Calculated properties

clean Cu(111) surface, H2O adsorbed on a full inhibitor layer of butyl(dimethylamino)dimethylsilane (bound by SiMe2(nBu)(NMe2) → SiC8H20N* + ½ H2; 1.3 per nm²), surface cell area 1.48 nm² by r²SCAN+rVV10 (remark: this method missed its lab check on layers' densities and losses) → molecular adsorption energy (negative if bound) -0.44 eV
wurtzite CoO(0001) with 5.7 bridging OH per nm² (a model of native cobalt oxide), HfCl4 adsorbed on a full inhibitor layer of (dimethylamino)trimethylsilane (bound by SiMe3(NMe2) + H* → SiC3H9* + C2H7N; 2.8 per nm²), less one molecule per cell,, surface cell area 1.40 nm² by HSE06-D3(BJ)//r²SCAN+rVV10 (remark: not checked against measurements) → molecular adsorption energy (negative if bound) -3.59 eV
amorphous HfO2 surface with an OH density of 6.7 nm⁻², trimethylindium adsorbed on a full inhibitor layer of (dimethylamino)trimethylsilane (bound by SiMe3(NMe2) + H* → SiC3H9* + C2H7N; 2.5 per nm²), less one molecule per cell,, surface cell area 1.19 nm² by optB88-vdW//r²SCAN+rVV10 (remark: not checked against measurements; one patch of a glass that a learned potential made) → molecular adsorption energy (negative if bound) -1.21 eV
AlN(0001), with NH2 on three in four of the top Al atoms and NH3 on the rest, carrying the product of N-H* + RuCp2 → N-Ru(C5H5)* + CpH, H2 adsorbed, surface cell area 1.00 nm² by optB88-vdW//r²SCAN+rVV10 (remark: not checked against measurements; the polar slab has an unscreened field; the reference surface relaxed to a lower form) → molecular adsorption energy (negative if bound) -0.10 eV